DFT results

r2SCAN on r2SCAN+rVV10 geometries predicts that reacted AlMe2(OiPr) (inserted into a surface Si-O bond) on dehydrated a-SiO2 (strained, exposed Si sites, 1.4 free OH nm⁻²) (coverage = 0.69/nm2) (remark: one small patch, and a learned potential made the glass; the surface is metastable, as it has a lower form; other products may be lower) has a vacuum-level shift upon adsorption (vs. the adsorbate-free surface) of -0.72 eV.